Calculated properties

DFT-PBEsol predicts that LiPbSi (P6₃/mmc) has a volumetric mass density of 6.486 g/cm3, a mean nearest-neighbour (NN) spacing of 2.880 Å, a lattice constant a of 4.931 Å, a unit cell dimension c of 5.891 Å and a mean Si-site bond distance (CN = 11) of 3.060 Å.